Calculated properties

Si4C3Ge (space group Amm2) was studied in LDA (remark: doubtful: it includes the strain energy of another functional's geometry), where its formation energy per atom equals 0.18 eV per atom.

SiSn (space group P63/mmc) was studied in LDA, where its formation energy per atom equals 0.42 eV per atom.

Within PBEsol, PdCuIn4 intermetallic (space group I422) is found to have a formation energy per atom of -0.23 eV per atom.

Within rev-vdW-DF2, ScSbTe3 (space group R3m) (remark: doubtful: it includes the strain energy of another functional's geometry) is found to have a formation energy per atom of -0.66 eV per atom.

W3TiS2Se6 (space group P3m1) was studied in PBE+D3(BJ), where its formation energy per atom equals -0.75 eV per atom.

Within vdW-DF-cx, WSiC2 (space group P-4m2) is found to have a formation energy per atom of 0.44 eV per atom.

PbCr2GeO6 (space group P4mm) was studied in LDA (remark: doubtful: it includes the strain energy of another functional's geometry), where its formation energy per atom equals -1.73 eV per atom.

TiWGe2Si2 (space group Amm2) was studied in PBE, where its formation energy per atom equals -0.24 eV per atom.

AlB3N4 (space group Imm2) was studied in r2SCAN (remark: doubtful: it includes the strain energy of another functional's geometry), where its formation energy per atom equals -0.95 eV per atom.

alpha-CuAlCl4 was studied in PBE+D3 (remark: doubtful: it includes the strain energy of another functional's geometry), where its formation energy per atom equals -1.24 eV per atom.

Al4TeSe2S (space group P3) was studied in MACE-MPA-0+D3(BJ) (machine-learned potential), where its formation energy per atom equals -0.62 eV per atom.

In3Ga2AlAs6 (indium gallium aluminum arsenide) (space group P3m1) was studied in PET-OMat-S+D3(BJ) (machine-learned potential), where its formation energy per atom equals -0.21 eV per atom.

Within PET-MAD-S 1.6 (machine-learned potential), TaNbC2 (tantalum niobium carbide) (space group P-6) is found to have a formation energy per atom of -0.30 eV per atom.

RbWN2F (space group P4/mmm) was studied in r2SCAN, where its formation energy per atom equals -0.89 eV per atom.

Within PET-OMAD-S (machine-learned potential), ScLiSTe (space group Pmm2) is found to have a formation energy per atom of -1.35 eV per atom.

Within PET-OMat-S (machine-learned potential), Ta2Nb3VN6 (tantalum niobium vanadium nitride) (space group P3m1) (P3m1 configuration, 0% heteroatomic pairs) is found to have a formation energy per atom of -1.14 eV per atom.